DFT results

Formula & System & Functional & Remark & Isotropic ⁶⁹Ga hyperfine coupling a [MHz] & Axial ⁶⁹Ga hyperfine coupling b (A∥ = a + 2b) [MHz] \\
\hline
hexagonal GaN & nearest-neighbor Cd_Ga–Liᵢ pair, charge +1, spin 1/2, about Cs symmetry, nucleus: Ga with 4 N at 1.92 to 2.00 Å and 1 Li at 2.41 Å, 5.25 Å from the atom with the most spin, mean of 2 alike & r²SCAN on HSE06 geometries & the isotropic part lacks core polarization; in a test radical the isotropic part was over 25% off the all-electron value & -20.9 & 1.92 \\